DFT results

rev-vdW-DF2 predicts that the surface reaction MoO<sub>2</sub>Cl<sub>2</sub>(ads) + SiCl<sub>3</sub>(ads) → MoO<sub>2</sub>Cl(ads) + SiCl<sub>4</sub>(ads) on Si-terminated Mo<sub>5</sub>Si<sub>3</sub>(110) has a d(Mo–Cl) at the transition state for the bond being cleaved of 2.66 Å, a chlorine-silicon distance in the activated complex (bond being formed) of 2.65 Å, a magnitude of the imaginary vibrational wavenumber at the saddle point, slab kept rigid of 93 cm-1, a q<sub>Bader</sub>(ads) at the TS of -3.15 e and a ΔZPE‡ (forward) of -0.03 eV.